Calculated properties

crystal & symmetry & theory & isotropic shear modulus [GPa] & isotropic Young's modulus [GPa] & isotropic Poisson's ratio & elastic constant C11 [GPa] & elastic constant C12 [GPa] & elastic constant C13 [GPa] & measured \\
\hline
V2AlC MAX phase & P63/mmc & optB86b-vdW & 135 & 324 & 0.197 & 344 & 76.4 & 108 & shear modulus 116 GPa, Young's modulus 235 GPa, Poisson's ratio 0.2 (211 MAX phase) \\
B32 LiIn & - & revPBE & 7.81 & 21.5 & 0.379 & 30.8 & 29.2 & 29.2 & C11 55.89 GPa (single crystal, 293 K, ultrasonic), C12 41.69 GPa (single crystal, 293 K, ultrasonic) \\
cadmium chromium selenide spinel & - & r2SCAN+D4 & 27.7 & 74.1 & 0.337 & 99.2 & 64.1 & 64.1 & - \\
cubic perovskite thallium manganese chloride & Pm-3m, No. 221 & r²SCAN & 19.3 & 49.7 & 0.289 & 67.6 & 25.1 & 25.1 & - \\